{"compound": "Cs2OsBr5Cl", "space_group": "I4mm", "method": "r²SCAN+rVV10", "separation of the two highest valence bands in the VBM spin channel [eV]": 0.44}
{"compound": "4H-BaMnO₂", "method": "r²SCAN+U", "separation of the two highest valence bands in the VBM spin channel [eV]": 0.00}
{"compound": "CuCoF₅", "space_group": "Immm", "method": "r²SCAN+U", "separation of the two highest valence bands in the VBM spin channel [eV]": 0.67}
{"compound": "NaY₂US₆", "space_group": "R3", "method": "r²SCAN+rVV10", "separation of the two highest valence bands in the VBM spin channel [eV]": 0.65, "separation of the valence-band edges of the two spin channels [eV]": 0.65}
{"compound": "Rb₂LiCrCl₆", "space_group": "P-3m1", "method": "r²SCAN+U+rVV10", "separation of the two highest valence bands in the VBM spin channel [eV]": 0.00}
{"compound": "AgCrGeS₃", "space_group": "Cmcm", "method": "r²SCAN", "separation of the two highest valence bands in the VBM spin channel [eV]": 0.43}
{"compound": "KTlCuBr₄", "space_group": "P2₁/m", "method": "r²SCAN+rVV10", "separation of the two highest valence bands in the VBM spin channel [eV]": 0.00}
{"compound": "Fr₂MnSe₂", "space_group": "Ibam", "method": "r²SCAN+rVV10", "separation of the two highest valence bands in the VBM spin channel [eV]": 0.00}